| Crystal | System | Method | Remark | Electron affinity E_vac − EC (bulk EC, avg. of both faces) [eV] |
|---|---|---|---|---|
| a free-standing (001) film of 6 cation layers cut from monoclinic (P21/c) HfO2 | 1×2 cell, bare | HSE06 on r2SCAN+rVV10 geometries | not checked against measurements; the k-mesh can miss a band edge | 3.16 |
| a free-standing (211) film of 2 cation layers cut from antipolar orthorhombic (Pbca) ZrO2 | indexed on a 10.1 × 5.3 × 5.1 Å cell, bare | r2SCAN+rVV10 | not checked against measurements; it may have no barrier to the lower form; only metastable; the k-mesh can miss a band edge | 2.96 |
| free-standing Hf0.5Zr0.5O2 slab (parent phase: non-polar orthorhombic Pbcn, orientation: (100), cation layers: 6) | cations ordered in alternating Hf and Zr planes, 1 H2O added to each face of the 30 Å² surface cell, Miller indices for a 4.9 × 5.7 × 5.2 Å cell | HSE06 on r2SCAN+rVV10 geometries | not checked against measurements; sensitive to the arrangement of H; the k-mesh can miss a band edge | 1.61 |